Simulation summary

At the r2SCAN ΔSCF on HSE06 geometries level, an O atom (bonded to 2 Si at 1.64 Å with an angle of 131°; 3.1 Å from the defect's centre; 0.9 Å into the amorphous SiO2 from the interface at the Si face (0001) of 4H-SiC) at a regular C-C bond with added H (charge 0; spin moment 1 μB; 1.0 Å into the 4H-SiC from the interface at the Si face (0001) of 4H-SiC) in a stack of polar-face SiO₂/4H-SiC interface model 4 (remark: atoms' shifts narrowly missed their lab check; one small model of the interface; the mean of any spin-split line; the passivant doesn't stay bonded at the defect; the named bond stays whole, and another breaks) shows an O 1s chemical shift from the average binding energy in the bulk-like region of the amorphous SiO₂ in the absence of the defect of -0.81 eV.
According to B2GP-PLYP-D3(BJ)//ωB97X-D3(BJ), gaseous SiF3(OtBu) (name: (tert-butoxy)trifluorosilane) (remark: not checked against measurements) has a vertical IP of 11.34 eV, an IE_ad of 10.15 eV, an EA_ad (anion is a loosely bound fragment complex) of 0.19 eV and a vertical electron detachment energy of the weakly bound anionic fragment complex of 3.29 eV.
At the a collision-limit estimate on r2SCAN-D4//PBE0-D3(BJ) level, the gas-phase reaction Hf(SiH3)(OMe)3 → Hf(OMe)3 + SiH3 (remark: not checked against measurements) shows an upper bound on log10(k∞/s⁻¹) at 200 °C of -9.1, an upper bound on log10(k∞/s⁻¹) at 300 °C of -4.1 and an upper bound on log10(k∞/s⁻¹) at 400 °C of -0.6.
At the ωB97M-V//ωB97X-D3(BJ) level, gaseous ZrO (name: zirconium monoxide) (remark: a ground state's spin is unsure; spin-contaminated) shows an energy change of the anion on relaxation from the neutral geometry of -0.04 eV.
According to r2SCAN+rVV10, a gain peak (mostly the antisymmetric Si-O stretch of O bonded to two Si) in the infrared difference spectrum (after less before, reacting groups only, field normal to the surface, 20 cm-1 line width) of the step O-H* + SiH2I2 → O-SiH2I* + HI on OH-terminated amorphous SiO₂ (4.1 OH nm⁻²) (1.5 nm² cell) (remark: such values missed their lab check in r2SCAN+rVV10; one small patch, and a learned potential made the glass; the product may have lower forms) has a harmonic frequency ω of 1141 cm⁻¹.
According to r2SCAN+rVV10//rev-vdW-DF2, the elementary step SiH₃CH₃* → CH₃* + SiH₃* on Ti₅Si₃(0001) with mixed Si/Ti termination (remark: not checked against measurements; run without spin, with rev-vdW-DF2's change with spin added; the program warned about an electronic state) has a reaction energy for separately adsorbed reactants and products of -0.60 eV.
According to r²SCAN, a N vacancy (VN) in sinoite (Si₂N₂O) (net spin 0 μB at charge +3 and 1 μB at charge +2) (remark: the same atoms are lower as another defect; one charge is never the lowest (negative U); one vibration describes it poorly; such values missed their lab check) has an effective phonon energy at charge +3, +3/+2 configuration coordinate of 39 meV, a S (q = +2, from the q = +3 geometry) of 79, an effective phonon energy at charge +2, +3/+2 configuration coordinate of 34 meV and a PL FWHM (0 K, electron capture, initial charge +3) of 0.53 eV.
At the ωB97M-V/SMD//B3LYP-D4 level, the intermediate in the aqueous cleavage of the Si-O bond of Si(OH)3-OB(OH)3⁻ (a cluster model of borosilicate glass) by acid hydrolysis with H3O⁺ (3 further explicit waters, etchant at 1 mol/L, associative path; at this point: adduct) shows a bond order (Wiberg) of the Si–O linkage to the departing fragment of 0.44, an intrinsic atomic orbital (IAO) charge on the Si center of 1.89 e and an IAO atomic charge on the departing O atom of -0.73 e.
At the DD-PBE0 on HSE06 geometries level, Cr on Ga's site in beta-Ga2O3 (space group C2/m) (charge +1, spin 1, on the Ga site with 6 O at a mean 2.00 Å, about Cs symmetry, nucleus: Cr with 6 O at 1.85 to 2.02 Å, part of the defect and with the most spin) (remark: not checked against measurements) shows a ⁵³Cr quadrupole coupling constant of 33.2 MHz.
At the r2SCAN ΔSCF on r2SCAN+rVV10 geometries level, a surface Ru atom (bonded to 4 H and 9 Ru; 0.1 Å above the adsorbate-free surface's top heavy atom) beside adsorbed atomic N on Ru(0001) with 1 ML of H in fcc sites (coverage 0.99 per nm²) (remark: at best metastable, as a reacted form is lower; a bond of the surface opens) shows a Ru 3d5/2 core-electron binding energy (CEBE) from EF on a scale anchored to one measured line of 279.93 eV, a Ru 3d5/2 relative binding energy (substrate line set to zero) of -0.07 eV, an initial-state part of BE(Ru 3d5/2) − BE(substrate Ru 3d5/2) of -0.17 eV and a ΔBE_final(Ru 3d5/2) vs. substrate peak of 0.10 eV.
According to HISS + one-dimensional multiphonon theory with HSE06 coupling, Sb replacing Al (SbAl) in α-Al₂O₃ (space group No. 167) (net spin 1 μB at charge +1 and 0 μB at charge 0) (remark: one charge is never the lowest (negative U); other routes probably dominate; such values missed their lab check badly, and real capture can be far faster) has a direct non-radiative multiphonon capture cross-section for electrons at 300 K, defect initially in charge state +1 of 4.7e-23 cm².
According to HSE, O₂ group replacing one Se atom in a suspended 1T-HfSe₂ monolayer (remark: depends on the cell's size; the same atoms are lower as another defect; a lower bound, as the guest's own compounds aren't counted; not checked against measurements) has an energy of formation when neutral, hafnium-rich, taking oxygen from O₂ gas of -6.34 eV and an energy of formation when neutral, selenium-rich, taking oxygen from O₂ gas of -4.02 eV.
At the ωB97M-V//ωB97X-D3(BJ) level, the gas-phase dissociation Mo(MeCp)(CO)2⁻ → Mo(CO)2⁻ + MeCp (remark: not checked against measurements) shows a reaction energy for dissociation at 0 K of 4.79 eV.
According to PBE0-D3(BJ)//ωB97X-D3(BJ), the loss of F⁻ from MoO₂F on gas-phase electron attachment to leave neutral MoO₂ (remark: not checked against measurements) has a thermodynamic energy threshold E_thr at 0 K of 2.52 eV.
At the TASK level, YAu₂ (space group No. 139) (remark: not checked against measurements) shows a ρλ along the a axis at constant λ of 17.0 ×10⁻¹⁶ Ω m², a c-axis ρ₀λ figure of merit in the constant-mean-free-path approximation of 13.0 ×10⁻¹⁶ Ω m² and a direction-averaged ρ₀λ product (constant mean free path approximation) of 15.4 ×10⁻¹⁶ Ω m².
According to scalar-relativistic PBE0, the C + Rh system (two neutral atoms in free space) (lowest electronic state found, head-on collision, by centre-of-mass energy) (remark: not checked against measurements) has a distance of closest approach at 1000 eV of 0.4053 Å and a distance of closest approach at 3000 eV of 0.2616 Å.
At the r²SCAN level, the recoil ejection of F from the surface of F-substituted Cl:Si(100)-(2×1) (3.4 F/nm² replacing Cl, originally one Cl per dimer atom) (kick along the outward normal to the F atom, which has 1 F-Si bond to the surface and lies 0.42 Å below the highest atom, 1.18 nm² cell at 0 K) (remark: this method missed its lab check on differences between elements' cohesive energies) shows an unrelaxed removal energy of neutral F (all atoms fixed) of 5.75 eV.
At the PBEsol (partly with r2SCAN force constants) + T-matrix and Boltzmann transport level, vanadium replacing Si in 4H-SiC (4H polytype, quasi-cubic (k) Si site, charge +1, no free-carrier scattering, 1e20 defects/cm³) (remark: the same calculation in r2SCAN missed its lab check on dopants that give free carriers; the defect's scattering is probably a little low; from a small supercell, whose images affect the defect strongly) shows a 300 K lattice thermal conductivity k⊥c of 246 W/m-K and a κL ∥ c at 300 K of 212 W/m-K.
At the r2SCAN+rVV10 level, Ru/Ni(2 ML)/Cu(111) (single adatom, pseudomorphic film) (remark: this method missed its lab check on metal adatoms; the added element's arrangement is assumed) shows an adatom binding energy relative to the free atom (negative = bound) of -4.591 eV.
According to r²SCAN, an O atom (bonded to 2 In and 2 Zn; 3.47 Å from the defect) at interstitial H (charge -1; as H on metal; nearest metals Ga at 1.6 Å, In at 2.2 Å, Zn at 3.2 Å, Zn at 3.3 Å and Zn at 3.3 Å) in amorphous In-Ga-Zn oxide (In:Ga:Zn = 3:1:2) (remark: not checked against measurements; a learned potential made the glass; usually not the lowest form at this charge; without the cell's charged background, about 0.2 eV higher per unit of positive charge; with the core hole its sign may differ) has an initial-state chemical shift of the O 1s binding energy from its mean in the defect-free film of 0.30 eV and an initial-state O 1s core-level shift (CLS) from the same atom's binding energy in the pristine structure of 0.19 eV.
According to RPBE//rev-vdW-DF2, the reaction Mo(cyclo[CCHCHCHCH])(Cp)* → Mo(Cp)* + cyclo[CCHCHCHCH]* on Mo(111) has an activation barrier relative to the adsorbed reactant of 0.88 eV.
According to r2SCAN+rVV10, polar orthorhombic (Pca21) HfO2 with Ce on 6.25% of the cation sites (stress-free, one quasi-random Hf30Ce2O64 cell, uniform polarization reversal with the polar and spacer layers swapping roles) (remark: this method missed its lab check; another path to the same state is lower; real films switch at far lower fields) has a forward-switching intrinsic Ec, from the steepest gradient of the energy–polarization path of 16.3 MV/cm and an Ec,int from the path's maximum slope, backward direction of 16.2 MV/cm.
According to r2SCAN+rVV10, a single Mo atom on free-standing graphene with an O-doped divacancy (4 rim C atoms replaced by O) (at its deepest site) (remark: a lower state that displaces an atom of the sheet isn't counted) has a vertical distance from the sheet midplane of 0.03 Å, a q_Bader(Mo) of 1.73 e, a μ_Mo (Hirshfeld) of 1.54 Bohr magnetons, a net spin moment of 2 Bohr magnetons, a r_min(Mo–O) of 1.94 Å and a r_min(Mo–C) of 1.97 Å.
According to RPBE ΔSCF on r2SCAN+rVV10 geometries, a surface Ir atom (bonded to 9 Ir, and to Zr of the adsorbate; level with the adsorbate-free surface's top heavy atom; one of 2 alike) beside intact adsorbed Zr(NMe2)4 on pristine Ir(111) (coverage 0.98 per nm²) (remark: its lab check passed, but had no case like this) has an Ir 4f7/2 core-electron binding energy (CEBE) from EF on a scale anchored to one measured line of 60.27 eV and an Ir 4f7/2 relative binding energy (substrate line set to zero) of -0.54 eV.